[r²SCAN on r²SCAN+rVV10 geometries] amorphous SiCN:H with a hydrogen content of 39 at.% (simulation cell Si36N22C28H54), reaction Si-H + NH3 → Si-NH2 + H2 of one molecule with one Si-H bond, attack at Si bearing 2 H, 1 N and 1 C, leaving H attached to 1 Si, at one 1.5 Å bond selected for a low-energy TS (remark: barely checked against measurements; the glass is a bond-switching model; probably about 0.2 eV too low, to judge by coupled cluster on molecules; the highest of 2 saddles): transition-state energy (relative to the free gas and the empty glass) = 1.11 eV, activation barrier (from the molecule's lowest state beside the bond) = 1.32 eV
[B2GP-PLYP-D3(BJ)//ωB97X-D3(BJ)] gaseous SiHFCl, name: chlorofluorosilyl radical: adiabatic ionization energy = 8.00 eV, adiabatic electron affinity = 1.96 eV
[r²SCAN+rVV10] 2H-WS2, Zn in an interstitial position (Zn_i): Bader charge of the Zn atom (defect charge +2) = 1.08 e, Bader charge of the Zn atom (defect charge +1) = 0.91 e, Bader charge of the Zn atom (defect charge 0) = 0.75 e
[B3LYP-D4/C-PCM] second transition state in the aqueous oxidation of the Si-Ge bond of Si(GeH3)F2-GeH3 (a cluster model of SiGe) by H2O2, 3 further explicit waters, etchant at 1 mol/L, multistep oxidation; at this point: Ge-O forms, Si-Ge breaks, O-O breaks and 2 H transfers: Si-Ge distance (bond to the leaving group) = 2.535 Å, magnitude of the imaginary frequency = 415 cm-1
[rev-vdW-DF2] CH3CCHC(CH2)O adsorbed on the Ni/Si-terminated NiSi(111) surface: shortest bond from adsorbate C to surface Si = 1.90 Å, shortest bond from adsorbate O to surface Si = 1.72 Å, shortest bond from adsorbate C to surface Ni = 2.03 Å, longest C-C bond length within the adsorbate = 1.53 Å, C-O bond length within the adsorbate = 1.34 Å
[optB88-vdW//r²SCAN+rVV10] bare Ru(0001), H2O adsorbed on a full inhibitor layer of 3-hexyne (bound by hexyne → C6H9* + ½ H2; 3.2 per nm²), 1.57 nm² cell (remark: r2SCAN+rVV10 missed its lab check on layers' densities and losses): molecular adsorption energy (negative if bound) = -0.21 eV
[r²SCAN+rVV10] amorphous Si3N4 slab bearing 4.3 NH2 and 4.3 NH per square nanometer of surface, etch step (*N)2SiF2 + HF(g) → (*N)SiF3 + *NH (HF breaking the Si-N back bond, with a neighbouring group of the surface as the proton's relay; once the site has reacted with 1 HF), at the silicon atom that originally has 1.59 and 1.60 Å Si-F bonds and 1.72 and 1.73 Å Si-N bonds, losing the 1.73 Å bond, 1.16 nm² per cell (remark: its edge-sharing tetrahedra may be unusually reactive; one patch of a glass that a learned potential made; one site of one small amorphous model; the surface is metastable, as it has a lower form): length of the new Si-F bond in the product = 1.58 Å, length of the new N-H bond in the product (shorter of two) = 1.01 Å, length of the new N-H bond in the product (longer of two) = 1.01 Å
[RPBE ΔSCF on r²SCAN+rVV10 geometries] clean Mo(110), C atom (bonded to 2 H, C and Ru, and to 3 Mo of the surface) of intact adsorbed (2,4-dimethylpentadienyl)(ethylcyclopentadienyl)ruthenium, coverage 0.89 × 10¹⁴ cm⁻² (remark: not checked against measurements; partly dissociated, with a bond stretched by over 18%): core-level C 1s binding-energy shift (relative to C bonded to 2 H, C and Ru in gaseous Ru(EtCp)(dmpd), after adding the adsorbate-free surface's work function) = 0.40 eV
[optB86b-vdW on r²SCAN geometries] CuAl2 intermetallic in I4/mcm, Zn impurity, chemical potentials bounded by the elemental phases or spontaneous vacancy formation, competing compounds not considered (remark: the same calculation in r2SCAN missed its lab check): equilibrium activation energy of diffusion by Al vacancies, from its most stable site (Cu-rich) = 1.65 eV, equilibrium activation energy of diffusion by Al vacancies, from its most stable site (Al-rich) = 2.19 eV
[optB88-vdW//rev-vdW-DF2] CH3NH2/IrSi(011), Si-terminated, axes b < a < c (remark: the same calculation in rev-vdW-DF2 missed its lab check on binding energies): harmonic free energy of adsorption at 10 Pa (200 °C) = -0.25 eV, harmonic free energy of adsorption at 10 Pa (300 °C) = -0.01 eV, harmonic free energy of adsorption at 10 Pa (400 °C) = 0.24 eV
[scalar-relativistic CCSD(T)] Cr–La pair (neutral atoms, isolated), pair energy minus the sum of the isolated-atom energies, lowest state found (remark: not checked against measurements; less sure, as one determinant describes the pair poorly): interaction energy (1.6 Å apart) = 7.688 eV
[optB88-vdW//rev-vdW-DF2] the reaction Rh(C2H4)2(Cp)* → Rh(cyclo[CCHCHCHCH])(C2H4)2* + H* on Rh(111) precovered with 12.7 H per nm², 1.57 nm² cell (remark: the same calculation in rev-vdW-DF2 missed its lab check on clean surfaces' barriers; any barrier to entering the layer is left out): energy of the transition state relative to the gas-phase reactant = -0.71 eV
[HISS] O-vacancy defect near the interface between GeO2 and Ge(001), d = 4.9 Å from interface 2 into a-GeO2, local coordination 2 × Ge (remark: one site in one model; the same calculation in HSE06 missed its lab check): transition level above valence band of Ge (0/-2) = 0.92 eV
[r²SCAN+rVV10] amorphous SiO2 with 4.1 OH per nm², reaction O-[C4H12NSi]* + MoF6 → O-MoF5* + [C4H12NSi]F at a full inhibitor layer of bis(dimethylamino)dimethylsilane (bound by SiMe2(NMe2)2 + H* → SiC4H12N* + C2H7N; 2.1 per nm²), 1.45 nm² cell (remark: not checked against measurements; its electronic state is in doubt; one patch of a glass that a learned potential made; the slab has a lower form): reaction energy (from the separated reactants to the separated products) = 0.07 eV
[PBE0-D3(BJ)//ωB97X-D3(BJ)] reaction SiHFCl(g) + e⁻ → SiHF⁺(g) + Cl(g) + 2e⁻ (remark: not checked against measurements): thermochemical threshold energy at 0 K = 12.89 eV
[ωB97M-V//ωB97X-D3(BJ)] the gas-phase dissociative electron attachment e⁻ + TiEtCl → TiCl⁻ + C2H5 (remark: not checked against measurements): thermochemical threshold energy at 0 K = 1.38 eV
[DFT-r2SCAN] amorphous InGaZnO_x (In/Ga/Zn molar ratio 1/3/2), O atom (bonded to 2 Ga and 1 Zn; 3.61 Å from the defect) at interstitial H (charge -1; as H on metal; nearest metals Ga at 1.5 Å, Zn at 2.6 Å, Ga at 3.0 Å, Ga at 3.0 Å and Ga at 3.1 Å) (remark: not checked against measurements; a learned potential made the glass; usually not the lowest form at this charge; without the cell's charged background, about 0.2 eV higher per unit of positive charge; with the core hole its sign may differ): initial-state O 1s binding-energy shift (relative to its element's mean in the defect-free film) = 0.19 eV, initial-state O 1s binding-energy shift (relative to the same atom without the defect) = -0.05 eV
[PBEsol on r²SCAN+rVV10 geometries] (111)-cut slab of cubic ZrO2 (P-43m) with 5 cationic layers and vacuum on both sides, at +3% biaxial strain, bare, held to its symmetry (remark: not checked against measurements): energy of the equally strained crystal that it was cut from relative to the bulk monoclinic (P21/c) phase without strain = 155.5 meV per cation
[DFT-r2SCAN] polar o-phase (Pca21) HfO2 containing uncompensated O vacancies at a site concentration of 3.12%, (111) film at -2% biaxial strain, Hf32O62 cell, uniform polarization reversal with oxygen crossing the cation planes, through Pbcm (remark: not checked against measurements): switching barrier = 146.8 meV per formula unit, energy of the reversed state relative to the start, with the dopants left in place = 0.0 meV per formula unit, spontaneous polarization (half the charge switched along c) = 66.2 μC/cm²
[rev-vdW-DF2//r²SCAN+rVV10] fluorinated beta-Ga2O3(010), 11.6 F/nm², reaction Ga(Me2amd)* + F* + H(Me2amd)(g) → Ga(Me2amd)2* + HF(g) (Me2amd = N,N'-dimethylacetamidinate) at a top Ga atom (originally bonded to 3 F and 2 O), surface unit cell of 1.37 nm² (remark: not checked against measurements; a state may be metastable; the surface is metastable, as it has a lower form): reaction energy of the ligand's uptake = 0.33 eV
[harmonic transition-state theory on rev-vdW-DF2] elementary step *NO → *N + *O on the Al/Ni-terminated (110) surface of NiAl (remark: this method missed its lab check on barriers): log10 of the forward rate constant in s⁻¹ (200 °C) = 10.4, log10 of the forward rate constant in s⁻¹ (300 °C) = 10.8, log10 of the forward rate constant in s⁻¹ (400 °C) = 11.1, log10 of the backward rate constant in s⁻¹ (300 °C, per site at unit coverages) = -11.2
[ωB97X-D3(BJ)] gaseous AlMe(SiH3), name: methyl(silyl)aluminium: zero-point energy = 1.617 eV
[r²SCAN+rVV10] slab model of the monoclinic HfO2 (-111) surface (P21/c, free-standing, 6 cation layers), La-doped at the slab center, 2 La on Hf sites and 1 oxygen vacancy per 44 Å², unpassivated (remark: not checked against measurements): mean effective coordination number of La = 6.6, mean bond length of La = 2.402 Å, mean Bader charge of La = 2.12 e, shortest distance from La to La = 3.61 Å, shortest distance from La to O vacancy = 1.61 Å, mean change in the bond vectors far from the dopants = 0.06 Å
[CCSD(T)//ωB97X-D3(BJ)] gas-phase dissociative ionization e⁻ + Ti(NMe2)(OH) → Ti(NMe2) + OH⁺ + 2 e⁻ (remark: not checked against measurements; a ground state's spin is unsure): thermochemical threshold energy at 0 K = 18.37 eV
[HISS] O_i near the amorphous SiO2/amorphous InGaZnO4 interface, model 2, interface 2, 1.1 Å inside the a-InGaZnO4, the +2 charge state binding to 2 In and 1 Zn, the -2 state to 2 In and 1 Zn (remark: one site in one model; a metastable level in HSE06; not converged with the cell's size; the same calculation in HSE06 missed its lab check): transition level above valence band of amorphous InGaZnO4 (-1/-2) = 2.04 eV
[r²SCAN+rVV10] Y adatom on free-standing tetravacancy graphene (missing one C and its 3 nearest neighbours) (remark: not checked against measurements; a trap on the path costs more to leave; leaving the opening costs more): barrier to pass through the sheet from where it lands = 0.12 eV
[PBE0-D3(BJ)/SMD//B3LYP-D4 with no outer waters and a literature proton hydration energy] aqueous acid–base equilibrium [Zn(C2O4)(H2O)4] ⇌ [Zn(C2O4)(OH)(H2O)2]⁻ + H⁺ + H2O, ligand, in any protonation state: oxalate (remark: the same calculation in ωB97M-V/SMD missed its lab check; the method's mean absolute error on like measurements is 4.1 log units): pKa at 25 °C = 9.9
[LAK on r²SCAN geometries] amorphous InGaZnO4 cooled from the melt at 3 K/ps, In atom (neighbours O at 2.06, 2.09, 2.22, 2.23, 2.26 and 2.26 Å; nearest metal Ga at 3.02 Å; 2.8 Å from the defect) at interstitial H (charge +1; as a hydroxyl; nearest metals Ga at 2.5 Å, Zn at 2.7 Å, Zn at 2.7 Å, In at 2.8 Å and Zn at 2.8 Å) (remark: such values missed their lab check, which had only other elements; a learned potential made the glass): quadrupole coupling C_Q of ¹¹⁵In = -276 MHz, field-gradient asymmetry η = 0.28
[binary-encounter-Bethe (BEB) theory on Hartree-Fock orbitals with an ωB97M-V threshold] gaseous BeH2, name: beryllium dihydride (remark: not checked against measurements): total electron-impact ionization cross section at 100 eV = 2.70 Å², total electron-impact ionization cross section at 200 eV = 1.97 Å², total electron-impact ionization cross section at 500 eV = 1.08 Å², total electron-impact ionization cross section at 1000 eV = 0.642 Å²
[LAK on r²SCAN geometries] amorphous InGaZnO_x (In/Ga/Zn molar ratio 1/3/6), O atom (bonded to 1 In, 1 Ga and 2 Zn; 2.73 Å from the defect) at interstitial H (charge -1; as H on metal; nearest metals Zn at 1.7 Å, In at 1.8 Å, In at 2.7 Å, Zn at 3.3 Å and In at 3.4 Å) (remark: such values missed their lab check; a learned potential made the glass; usually not the lowest form at this charge): quadrupole coupling C_Q of ¹⁷O = -3.34 MHz
[BEEF-vdW on rev-vdW-DF2 geometries] clean Cu(100), ordered monolayer of the thiol C4H10S (R-SH → RS* + ½ H2, R = butyl) (remark: this kind of calculation missed its lab check; without the metal adatoms that real thiolates bind): packing density with the lowest energy per molecule (out of 3.94, 4.51 and 5.26) = 3.94 molecules/nm²
[B2GP-PLYP-D3(BJ)//ωB97X-D3(BJ)] the gas-phase dissociation SbH2(iPr) → SbH(iPr) + H (remark: not checked against measurements): bond dissociation energy at 0 K = 2.70 eV